DFT results

With RPBE//rev-vdW-DF2, we obtain for TaCp(CO)4 adsorbed on N-terminated ε-TaN(10-11) (remark: the same calculation in rev-vdW-DF2 missed its lab check on binding energies) a Gibbs adsorption energy within the harmonic approximation at 200 °C and 10 Pa of 0.32 eV, a Gibbs adsorption energy within the harmonic approximation at 300 °C and 10 Pa of 0.65 eV and a Gibbs adsorption energy within the harmonic approximation at 400 °C and 10 Pa of 0.98 eV.
Calculations on Al(N(CH3)2)2Cp adsorbed on Al-terminated D023-ZrAl3(110) with optB88-vdW//rev-vdW-DF2 (remark: the same calculation in rev-vdW-DF2 missed its lab check on binding energies) yield a Gibbs adsorption energy within the harmonic approximation at 200 °C and 10 Pa of -1.37 eV, a Gibbs adsorption energy within the harmonic approximation at 300 °C and 10 Pa of -1.03 eV and a Gibbs adsorption energy within the harmonic approximation at 400 °C and 10 Pa of -0.69 eV.
With optB88-vdW//rev-vdW-DF2, we obtain for Al(EtCp) adsorbed on Al-terminated NiAl(100) (remark: the same calculation in rev-vdW-DF2 missed its lab check on binding energies; an adsorbate's ring lies on the surface, and has nearly left its metal) a Gibbs adsorption energy within the harmonic approximation at 200 °C and 10 Pa of -1.24 eV, a Gibbs adsorption energy within the harmonic approximation at 300 °C and 10 Pa of -0.92 eV and a Gibbs adsorption energy within the harmonic approximation at 400 °C and 10 Pa of -0.61 eV.
With optB88-vdW//rev-vdW-DF2, we obtain for Al(acac)(CH3)2 adsorbed on Al-terminated Ni2Al3(10-11) (acac: acetylacetonate) (remark: the same calculation in rev-vdW-DF2 missed its lab check on binding energies) a Gibbs adsorption energy within the harmonic approximation at 200 °C and 10 Pa of -1.28 eV, a Gibbs adsorption energy within the harmonic approximation at 300 °C and 10 Pa of -0.94 eV and a Gibbs adsorption energy within the harmonic approximation at 400 °C and 10 Pa of -0.61 eV.
Calculations on CHCNH2 adsorbed on the Al/Cu-terminated (101) surface of θ-CuAl2 with r2SCAN+rVV10//rev-vdW-DF2 (remark: the same calculation in rev-vdW-DF2 missed its lab check on binding energies) yield a Gibbs adsorption energy within the harmonic approximation at 200 °C and 10 Pa of -1.36 eV, a Gibbs adsorption energy within the harmonic approximation at 300 °C and 10 Pa of -1.08 eV and a Gibbs adsorption energy within the harmonic approximation at 400 °C and 10 Pa of -0.80 eV.
Calculations on AlF adsorbed on Rh(100) with rev-vdW-DF2 (remark: this method missed its lab check on binding energies) yield a Gibbs adsorption energy within the harmonic approximation at 200 °C and 10 Pa of -2.43 eV, a Gibbs adsorption energy within the harmonic approximation at 300 °C and 10 Pa of -2.19 eV and a Gibbs adsorption energy within the harmonic approximation at 400 °C and 10 Pa of -1.96 eV.
Calculations on SiF3N(CH3)2 adsorbed on Si/Ti-terminated C54-TiSi2(131) (axes a < b < c) with optB88-vdW//rev-vdW-DF2 (remark: the same calculation in rev-vdW-DF2 missed its lab check on binding energies) yield a Gibbs adsorption energy within the harmonic approximation at 200 °C and 10 Pa of 0.18 eV.
Calculations on C2H4 adsorbed on Ir(100) with rev-vdW-DF2 (remark: this method missed its lab check on binding energies) yield a Gibbs adsorption energy within the harmonic approximation at 200 °C and 10 Pa of -0.46 eV, a Gibbs adsorption energy within the harmonic approximation at 300 °C and 10 Pa of -0.21 eV and a Gibbs adsorption energy within the harmonic approximation at 400 °C and 10 Pa of 0.04 eV.
With optB88-vdW//rev-vdW-DF2, we obtain for RuO3* on Al/Ru-terminated RuAl(110) (remark: the same calculation in rev-vdW-DF2 missed its lab check on binding energies; some starts fell apart, so it may be short-lived) a Gibbs adsorption energy within the harmonic approximation at 200 °C and 10 Pa of -4.05 eV, a Gibbs adsorption energy within the harmonic approximation at 300 °C and 10 Pa of -3.77 eV and a Gibbs adsorption energy within the harmonic approximation at 400 °C and 10 Pa of -3.49 eV.
With optB88-vdW//rev-vdW-DF2, we obtain for SiCl3F* on Co/Si-terminated CoSi2(110) (remark: the same calculation in rev-vdW-DF2 missed its lab check on binding energies) a Gibbs adsorption energy within the harmonic approximation at 200 °C and 10 Pa of 0.69 eV, a Gibbs adsorption energy within the harmonic approximation at 300 °C and 10 Pa of 0.93 eV and a Gibbs adsorption energy within the harmonic approximation at 400 °C and 10 Pa of 1.16 eV.
Calculations on cyclo[CH2CH2CHCHCHCHCHCH] adsorbed on Al/Cu-terminated η2-CuAl(001) (axes b < c < a) with optB88-vdW//rev-vdW-DF2 (remark: the same calculation in rev-vdW-DF2 missed its lab check on binding energies) yield a Gibbs adsorption energy within the harmonic approximation at 200 °C and 10 Pa of -1.38 eV, a Gibbs adsorption energy within the harmonic approximation at 300 °C and 10 Pa of -1.09 eV and a Gibbs adsorption energy within the harmonic approximation at 400 °C and 10 Pa of -0.80 eV.
With r2SCAN+rVV10//rev-vdW-DF2, we obtain for SiH2I2* on Si/Ti-terminated Ti5Si3(0001) (remark: the same calculation in rev-vdW-DF2 missed its lab check on binding energies; run without spin, with rev-vdW-DF2's change with spin added; the program warned about an electronic state; an adsorbate has partly split; some starts fell apart, so it may be short-lived) a Gibbs adsorption energy within the harmonic approximation at 200 °C and 10 Pa of -1.89 eV, a Gibbs adsorption energy within the harmonic approximation at 300 °C and 10 Pa of -1.63 eV and a Gibbs adsorption energy within the harmonic approximation at 400 °C and 10 Pa of -1.36 eV.